Simulation summary

HSE06 run on SrMg2Ag2 (space group I4/mmm) finished: lowest optical-branch frequency at the BZ center (negative for an imaginary mode) = 78.05 1/cm